{"compound": "orthorhombic Ru5Pb3", "space_group": "Cmmm, No. 65", "method": "PBEsol+SOC", "magnetic moment per atom [μB/atom]": 0.15}
{"compound": "CaLaNi", "space_group": "I4mm", "method": "BLYP", "atomic volume [Å³ per atom]": 28.5}
{"compound": "Nb3Mn2Fe", "space_group": "P4/mmm", "method": "PBEsol", "magnetic moment per atom [μB/atom]": 0.11}
{"compound": "orthorhombic TiTa2W3", "space_group": "Amm2, No. 38", "method": "AM05", "N(E) within ~0.2 eV of E_F [states/eV per atom]": 0.944}
{"compound": "cubic Fr2AgAsCl6", "space_group": "Fm-3m, No. 225", "system": "under biaxial strain of +2.4% in the (001) plane", "method": "r2SCAN+rVV10", "E_strain [meV per atom]": 5.083, "direction-averaged in-plane stress σ_ip (positive for tension) [GPa]": 1.110}
{"compound": "MgTiN2", "space_group": "Pmmn", "method": "DD-RSH-CAM", "computed band-gap energy [eV]": 1.73}
{"compound": "trigonal CsGeAs", "space_group": "P3m1, No. 156", "method": "PBEsol+D3", "atomic volume [Å³ per atom]": 29.5}
{"compound": "Ta2VMo2", "space_group": "R-3m", "method": "PBEsol", "incompressibility [GPa]": 231}
{"compound": "CdBe2S2Se", "space_group": "Imm2", "system": "-1.6% uniaxial strain along [100]", "method": "PBEsol", "E_strain [meV per atom]": 1.584, "stress along the uniaxial loading direction (positive for tension) [GPa]": -1.795}
{"compound": "orthorhombic La2AgSi", "space_group": "Pmmm, No. 47", "method": "HSE06", "transverse elastic wave velocity in the polycrystal [km s⁻¹]": 1.806, "θ_D from elastic constants [K]": 202.1}
{"compound": "monoclinic In3AlSb3As", "space_group": "Cm, No. 8", "system": "uniaxial [100] strain of -1.5%", "method": "PBEsol", "atomic volume [Å³ per atom]": 31.2}
{"compound": "monoclinic LaAuSe2", "space_group": "C2/m, No. 12", "method": "MACE-MPA-0 (machine-learned potential)", "atomic volume [Å³ per atom]": 31.8}